Computed values

FeRuSc$_2$O$_6$ (space group No. 146) by PET-OMat-S (machine-learned potential) => lowest zone-center optical phonon frequency (negative if imaginary) 170.7 cm-1
WS$_2$, 2D slab, +0.8% biaxial strain in its plane by DFT-PBE => lowest zone-center optical phonon frequency (negative if imaginary) 284.9 cm-1
Sr2PdO3 (space group Immm), -0.75% biaxial strain in the (100) plane by MACE-MPA-0 (machine-learned potential) => lowest zone-center optical phonon frequency (negative if imaginary) -93.19 cm-1
ordered Hf$_{0.5}$Zr$_{0.5}$O$_2$ (space group No. 115), +1.2% uniaxial strain along [001] by DFT-PBEsol => lowest zone-center optical phonon frequency (negative if imaginary) 88.48 cm-1, average high-frequency dielectric constant 5.338
Al$_4$ScBN$_6$ (space group No. 156) by SevenNet-0 (machine-learned potential) => lowest zone-center optical phonon frequency (negative if imaginary) 76.30 cm-1
Pb$_2$YKO$_6$ (space group No. 121) by MACE-MPA-0+D3(BJ) (machine-learned potential) => lowest zone-center optical phonon frequency (negative if imaginary) -198.2 cm-1
Zr$_3$Si$_3$N$_8$ (space group No. 44) by DFT-PBE => lowest zone-center optical phonon frequency (negative if imaginary) -74.74 cm-1, average high-frequency dielectric constant 7.849, directionally averaged long-wavelength refractive index 2.801
Bi2Se3, sheet by PET-OMAD-S+D3(BJ) (machine-learned potential) => lowest zone-center optical phonon frequency (negative if imaginary) 41.59 cm-1
wurtzite CdSe by Stillinger-Weber (force field) => lowest zone-center optical phonon frequency (negative if imaginary) 73.83 cm-1
CdS (space group No. 186), on the lattice of CdSe by SevenNet-l3i5 (machine-learned potential) => lowest zone-center optical phonon frequency (negative if imaginary) 48.84 cm-1
Al$_2$Ga$_3$InN$_6$ (space group No. 115), -0.75% biaxial strain in the (110) plane by PET-OMat-S (machine-learned potential) => lowest zone-center optical phonon frequency (negative if imaginary) 92.80 cm-1
κ-AlFe$_3$C by DFT-PBEsol => lowest zone-center optical phonon frequency (negative if imaginary) 167.8 cm-1